bare amorphous HfO2, tricarbonyl(trimethylenemethane)ruthenium adsorbed, 1.19 nm² cell by HSE06-D3(BJ)//r2SCAN+rVV10 (remark: not checked against measurements; one patch of a glass that a learned potential made; the adsorbed molecule has a nearly broken bond) => molecular ΔE_ads (negative for binding) -1.22 eV